## MgAgBi, (110) film, about 12 Å thick, with Au for the outermost Ag
DFT (r2SCAN) results
DOS near E_F (about ±0.2 eV): 0.227 states/eV per atom